Calculations on a sheet of GeSb2Te4 with PBE0@PBE yield a theoretical band-gap energy of 1.22 eV.

Calculations on trigonal Co2PdSi6 (P-3m1) with DFT-PBE yield a theoretical band-gap energy of 0.00 eV.

With PBE0@PBE, we obtain for Cd3SSeTe (Imm2) a theoretical band-gap energy of 1.80 eV.

With DFT (r2SCAN), we obtain for AlBN2 (P-6m2) a theoretical band-gap energy of 3.63 eV.